moissanite-6H (SiC) by DFT (PBEsol) => theoretical density 3.216 g/cc, mean nearest-neighbour distance 1.886 angstrom, a-axis lattice constant 3.081 angstrom, cell length c 15.12 angstrom, minimum distance from Si to any other atom 1.885 angstrom [experiment: density = 3.2154 g/cm³ (6H, 300 K, from lattice parameters), a = 3.082, c = 15.112 Å (α)]
Cd₄TeSSe₂ (P3m1, no. 156), +3% biaxial strain in the (0001) plane by PET-MAD-S 1.6 (machine-learned potential) => E_strain 11.80 meV per atom, ⟨σ∥⟩ (tension positive) 2.051 GPa
Li₂MgSb₂O₇ (I4/mmm, no. 139), at 3 GPa by DFT (PBE) => V/N 11.5 Å^3/atom
Ba2ZrTiO6 (Amm2), -3% biaxial strain in the (001) plane by DFT (PBEsol) => V/N 13.3 Å^3/atom
WC-type ZrS by DFT (LDA) (remark: without LO-TO splitting) => highest optical phonon frequency at Γ 337 cm-1
Mg₅In₃ (P3m1, no. 156) by PET-OMat-S (machine-learned potential) => V/N 24.3 Å^3/atom
MgSiO3 (R3c) by HSE06@PBE => computed Eg^dir 7.071 eV [experiment: MgSiO3 (enstatite, Pbca): band gap = 8.8 eV (300 K, normal-incidence specular reflectance)]
MoAl2B2 (Imm2) by DFT (PBEsol) => computed energy gap 0.00 eV